Calculated properties

At the r2SCAN+U level, F6OPb2V (C2/c, monoclinic) shows a valence band edge splitting ΔEv between spin channels of 1.63 eV and a CBM offset between the two spin channels of 0.73 eV.
At the r2SCAN+U level, Tl2Cu3RuF12 (C2/m) shows a valence band edge splitting ΔEv between spin channels of 0.67 eV and a CBM offset between the two spin channels of 0.78 eV.
According to r2SCAN+U+rVV10, TlCaVBr6 (C2/c) has a valence band edge splitting ΔEv between spin channels of 0.00 eV and a CBM offset between the two spin channels of 1.25 eV.
According to r2SCAN+U, Na2NpO6Sr3 (C2/m, monoclinic) has a valence band edge splitting ΔEv between spin channels of 1.50 eV and a CBM offset between the two spin channels of 0.36 eV.